When the (10-11) surface of Pd5Sc (P6/mmm, #191) is calculated with r²SCAN, the surface energy is 0.9 J/m2. When the (1 0 2) surface of ordered CuGa0.5Al0.5Se2 (I-4, #82) is calculated with r2SCAN+rVV10, the surface energy is 0.7 J/m2. When the (1 0 0) surface of Zr3ScN4 (Pm-3m, #221) is calculated with r2SCAN+rVV10, the surface energy is 1.8 J/m2. When the (0 4 1) surface of PtMg2Ca (Cmcm, #63) is calculated with r²SCAN, the surface energy is 0.8 J/m2. We ran r²SCAN on the (0 1 1) surface of Ga2Mg3Ge3 (Pnma, #62) and found that its surface energy is 0.7 J/m2. When the (1 1 1) surface of Tl2SiS3 (P-1, #2) is calculated with r2SCAN+rVV10, the surface energy is 0.3 J/m2. We ran r²SCAN on the (0 1 0) surface of GaZn2Sr3 (C2/c, #15) and found that its surface energy is 0.4 J/m2. When the (0 1 0) surface of ordered Ga0.75Al0.25N (Cm, #8) is calculated with r²SCAN, the surface energy is 2.1 J/m2. When the (0 0 1) surface of KGe3As3 (Pnma, #62) is calculated with r2SCAN+rVV10, the surface energy is 0.4 J/m2. We ran r²SCAN on the (1 1 1) surface of tricobalt boride (Co3B) (Pnma, #62) and found that its surface energy is 2.7 J/m2. When the (11-21) surface of Gd3CoAl3Si2 (P-62m) is calculated with r²SCAN, the surface energy is 1.4 J/m2. When the (0 1 0) surface of FeZnSi2O6 (C2/c, #15) is calculated with r2SCAN+U+rVV10, the surface energy is 1.0 J/m2. When the (0 1 3) surface of Au2SrP4 (Fddd, #70) is calculated with r²SCAN, the surface energy is 0.6 J/m2. When the (101) surface of SrCdAl3 (I4mm) is calculated with r²SCAN, the surface energy is 1.0 J/m2. We ran r²SCAN on the (101) surface of Ti2Mo3Si3 (I4/m) and found that its surface energy is 2.2 J/m2. When the (1 0 1) surface of TaZrHf14O32 (P1, #1) is calculated with r²SCAN, the surface energy is 1.5 J/m2. We ran r²SCAN on the (1 0 0) surface of Ti2ZrO (Cmmm, #65) and found that its surface energy is 1.9 J/m2. When the (0 1 -2) surface of NbTi5Mg4O16 (P1, #1) is calculated with r²SCAN, the surface energy is 1.1 J/m2. When the (10-11) surface of Ti2Zr (P6/mmm, #191) is calculated with LDA, the surface energy is 2.1 J/m2. When the (0 0 1) surface of SnAu2Na3 (Fmm2, #42) is calculated with r²SCAN, the surface energy is 0.4 J/m2. We ran r²SCAN on the (20-25) surface of Ni3MnZrSc (R3m, #160) and found that its surface energy is 2.0 J/m2. We ran r2SCAN+rVV10 on the (1 0 1) surface of N4S4O3 (P21/c, #14) and found that its surface energy is 0.3 J/m2. When the (1 0 0) surface of ErTl2Cl5 (Pnma, #62) is calculated with r2SCAN+rVV10, the surface energy is 0.3 J/m2. When the (110) surface of Mn3FeGa4 (P4/mmm) is calculated with r²SCAN, the surface energy is 1.3 J/m2. When the (01-12) surface of ordered Hg0.5Cd0.5O (R-3m, #166) is calculated with r²SCAN, the surface energy is 0.4 J/m2. We ran PBEsol on the (1 0 3) surface of Ga2Th (I41/amd, #141) and found that its surface energy is 1.5 J/m2. We ran r²SCAN on the (1 1 8) surface of Pt2Mn (I41/amd, #141) and found that its surface energy is 1.9 J/m2. We ran r²SCAN on the (1 0 0) surface of Sn15Be16RhAs32 (P2, #3) (remark: may be polar) and found that its surface energy is 1.0 J/m2. We ran r²SCAN on the (1 1 0) surface of Rh4Hf3Si4 (Immm, #71) and found that its surface energy is 2.2 J/m2. When the (111) surface of Y8VNi7Bi8 (F-43m) is calculated with r²SCAN (remark: may be polar), the surface energy is 1.3 J/m2. When the (0 1 0) surface of Bi5InCd2 (Cm, #8) is calculated with r2SCAN+rVV10 (remark: perhaps lowered by a distortion), the surface energy is 0.4 J/m2. When the (1 2 0) surface of vysotskite (palladium sulfide) (P42/m, #84) is calculated with r2SCAN+rVV10, the surface energy is 1.1 J/m2.